First-principles data

DFT-r2SCAN run on ordered ReS0.5Se1.5 [P3m1], with the lattice vectors of W2SSe3 finished: electronic DOS in a window of about ±0.2 eV centered on the Fermi energy = 0.811 states/eV per atom
DFT-r2SCAN run on HfNbRu2Mo4 [P4/mmm] finished: electronic DOS in a window of about ±0.2 eV centered on the Fermi energy = 0.999 states/eV per atom
DFT-PBEsol run on W2Mo3 [C2/m], -1.5% uniaxial strain along [100] finished: electronic DOS in a window of about ±0.2 eV centered on the Fermi energy = 0.546 states/eV per atom, strain energy E_s = 4.572 meV/atom, longitudinal stress in uniaxial tension (+) or compression (−) = -6.129 GPa
DFT-PBE run on Al3AuLa [I4mm] finished: electronic DOS in a window of about ±0.2 eV centered on the Fermi energy = 0.266 states/eV per atom
DFT-r2SCAN run on rutile-type WO2 finished: electronic DOS in a window of about ±0.2 eV centered on the Fermi energy = 0.239 states/eV per atom, Hill-averaged shear modulus G_H = 164.2 GPa, E_Hill = 420.3 GPa, elastic constant C11 = 469.5 GPa, elastic constant C12 = 350.2 GPa, elastic constant C13 = 168.3 GPa
DFT (LDA) run on Ni3PdCo2 [P3m1], -4.5% equibiaxial strain in (0001), other strain components zero finished: electronic DOS in a window of about ±0.2 eV centered on the Fermi energy = 1.096 states/eV per atom, spin polarization near the Fermi level = -67.12 %, highest spin moment of any atom = 1.615 Bohr magnetons
DFT-r2SCAN run on NbZrPb2O6 [P4mm] finished: electronic DOS in a window of about ±0.2 eV centered on the Fermi energy = 0.255 states/eV per atom
DFT-PBEsol run on C40 VSi2 [P6_422], uniaxial [11-20] strain of -2.4% finished: electronic DOS in a window of about ±0.2 eV centered on the Fermi energy = 0.588 states/eV per atom, strain energy E_s = 9.074 meV/atom, longitudinal stress in uniaxial tension (+) or compression (−) = -9.688 GPa